SevenNet-0 (machine-learned potential) run on B1 silicon carbide finished: energy relative to the P63mc structure = 736.5 meV/atom
PET-OMAD-S (machine-learned potential) run on zinc blende molybdenum mononitride finished: energy relative to the P63mc structure = 413.3 meV/atom
revTPSS run on wurtzite zinc sulfide (space group P63mc, No. 186), from an initial WZ structure (remark: doubtful: it includes the strain energy of another functional's geometry) finished: energy relative to the P63mc structure = 0.21 meV/atom